Computed values

crystal & symmetry & case & method & remark & result \\
\hline
gallium antimonide (GaSb) & - & Sn-on-Sb substitution (Sn_Sb), 1 in 16 & HSE03 & doubtful & total spin magnetic moment of the cell 1.001 μ_B \\
Mg5Zn2O7 & C2/m & neutral Mg vacancy (site 3 of 3), 42-atom cell & revTPSS & doubtful & total spin magnetic moment of the cell 2 μ_B \\
Mo4SeTe7 & P3m1 & I substituting for Te (site 3 of 7), 1 in 21 & rev-vdW-DF2 & doubtful: the moment doesn't fit the electron count, so bands are partly filled on this k-mesh & total spin magnetic moment of the cell 0.603 μ_B; highest spin magnetic moment among all atomic sites 0.116 μ_B \\
WMoSe2Te2 & P3m1 & Sb substituting for W (next to 6 Se), 16.7% Sb & rVV10 & doubtful & total spin magnetic moment of the cell 0.169 μ_B; highest spin magnetic moment among all atomic sites 0.047 μ_B \\
aluminum nitride (AlN) & - & C-on-N substitution (C_N), 5.56% C & SCAN & - & total spin magnetic moment of the cell 1 μ_B; highest spin magnetic moment among all atomic sites 0.315 μ_B \\
ScLuSi₂O₇ & C2, No. 5 & Al-on-Si substitution (Al_Si), 1 in 8 & GGA-PBEsol & - & total spin magnetic moment of the cell 0.995 μ_B; highest spin magnetic moment among all atomic sites 0.305 μ_B \\
NiPd & P6̄m2, No. 187 & Co-on-Ni substitution (Co_Ni), 1 in 18 & GGA-PBEsol & doubtful & total spin magnetic moment of the cell 18.35 μ_B \\
ordered Si₀.₇₅Ge₀.₂₅O₂ & R3̄, No. 148 & Sb-on-Si substitution (Sb_Si), 1 in 6 & GGA-PBE & doubtful: the moment doesn't fit the electron count, so bands are partly filled on this k-mesh & total spin magnetic moment of the cell 0.795 μ_B; highest spin magnetic moment among all atomic sites 0.142 μ_B \\
Hf₃N₂O₃ & Cmcm, No. 63 & C-on-N substitution (C_N), 12.5% C & GGA-PBEsol & doubtful & total spin magnetic moment of the cell 1 μ_B; highest spin magnetic moment among all atomic sites 0.369 μ_B \\
ordered Ge₁.₅Si₁.₅N₄ & C2, No. 5 & B-on-Ge substitution (B_Ge) (site 1 of 2), 1 in 6 & SCAN & - & total spin magnetic moment of the cell 1 μ_B; highest spin magnetic moment among all atomic sites 0.093 μ_B \\
GaNaK₂As₂ & C2/c, No. 15 & Pb-on-Ga substitution (Pb_Ga), 1 in 4 & mBJ & doubtful & total spin magnetic moment of the cell 1 μ_B \\
layered MnLi₂O₃ & - & P-on-O substitution (P_O) (site 2 of 2), 1 in 18 & r2SCAN meta-GGA & - & total spin magnetic moment of the cell 1 μ_B; highest spin magnetic moment among all atomic sites 2.525 μ_B \\
ZrPCl & P3m1, No. 156 & O-on-Cl substitution (O_Cl), under +2.4% of biaxial strain in the (0001) plane, 1 in 9 & HSE03 & doubtful & total spin magnetic moment of the cell 1 μ_B \\
palladium thiophosphate (Pd₃P₂S₈) & P3̄m1, No. 164 & Sn-on-P substitution (Sn_P), 1 in 4 & PBE+D3(BJ) & doubtful: the moment doesn't fit the electron count, so bands are partly filled on this k-mesh & total spin magnetic moment of the cell 0.707 μ_B; highest spin magnetic moment among all atomic sites 0.147 μ_B \\
ordered W₀.₇₅Mo₀.₂₅S₂ & P6̄m2, No. 187 & neutral interstitial Mo (Moᵢ), 48-atom cell & optB88-vdW & doubtful: the moment doesn't fit the electron count, so bands are partly filled on this k-mesh & total spin magnetic moment of the cell 0.875 μ_B; highest spin magnetic moment among all atomic sites 0.279 μ_B \\
ZnMgCd₂S₃Te & Pm, No. 6 & neutral vacancy on the Cd sublattice (V_Cd) (next to 3 S and 1 Te), 32-atom cell & GGA-PBEsol & doubtful & total spin magnetic moment of the cell 0.332 μ_B; highest spin magnetic moment among all atomic sites 0.071 μ_B \\
4H-zinc sulfide & - & Ga-on-Zn substitution (Ga_Zn) (site 1 of 2), 1 in 16 & GGA-PBE & doubtful: the moment doesn't fit the electron count, so bands are partly filled on this k-mesh & total spin magnetic moment of the cell 0.667 μ_B; highest spin magnetic moment among all atomic sites 0.213 μ_B \\
vanadium nitride (VN) & P6₃/mmc, No. 194 & neutral vacancy on the vanadium sublattice (v_V) (site 2 of 2), 32-atom cell & GGA-PBE & doubtful & total spin magnetic moment of the cell 1.27 μ_B; highest spin magnetic moment among all atomic sites 0.313 μ_B \\
GaInBP₃ & P3m1, No. 156 & neutral vacancy on the Ga sublattice (V_Ga), 24-atom cell & GGA-PBEsol & doubtful & total spin magnetic moment of the cell 0.443 μ_B; highest spin magnetic moment among all atomic sites 0.037 μ_B \\
Ge₅Si & P3m1, No. 156 & P-on-Si substitution (P_Si), 1 in 4 & r2SCAN meta-GGA & doubtful & total spin magnetic moment of the cell 0.333 μ_B; highest spin magnetic moment among all atomic sites 0.041 μ_B \\
PbCl2-type stannous chloride & - & Al-on-Sn substitution (Al_Sn), 25% Al & DFT-LDA & - & total spin magnetic moment of the cell 1 μ_B; highest spin magnetic moment among all atomic sites 0.248 μ_B \\
AlGaIn₆N₈ & P3m1, No. 156 & neutral vacancy on the N sublattice (V_N) (site 3 of 4), 32-atom cell & GGA-PBEsol & doubtful & total spin magnetic moment of the cell 0.448 μ_B; highest spin magnetic moment among all atomic sites 0.021 μ_B \\
TaNbO5 & P2/m & neutral O vacancy (site 2 of 6), 28-atom cell & GGA-PBE & doubtful: the moment doesn't fit the electron count, so bands are partly filled on this k-mesh & total spin magnetic moment of the cell 1.454 μ_B; highest spin magnetic moment among all atomic sites 0.458 μ_B \\
nickel ditelluride (NiTe₂) & Pa3̄, No. 205 & neutral antisite Ni on the Te sublattice (Ni_Te), 24-atom cell & GGA-PBE & doubtful: the moment doesn't fit the electron count, so bands are partly filled on this k-mesh & total spin magnetic moment of the cell 0.918 μ_B; highest spin magnetic moment among all atomic sites 0.513 μ_B \\